Computed values

monoclinic WTa₃C₄ (space group C2/m, no. 12) by r2SCAN+SOC → DOS near EF (about ±0.4 eV) 0.337 states/eV per atom
tetragonal InZn₂Au₂ (100) (space group I4/mmm, no. 139), 9.2 Å thick film by HSE06 → vacuum work function 4.16 eV
tetragonal Pd₂SrSiAs (space group I4mm, no. 107), neutral arsenic monovacancy (VAs), 25-atom cell, chemical potentials of the pure elements by MACE-MPA-0 (machine-learned potential) → defect formation energy 1.75 eV
Cu₂MgSe₂, (11-20)-oriented film, film thickness ~8 Å, plane indexed on the ordered lattice, S replacing the outermost Se atoms by LDA → E_vac − E_VBM 5.03 eV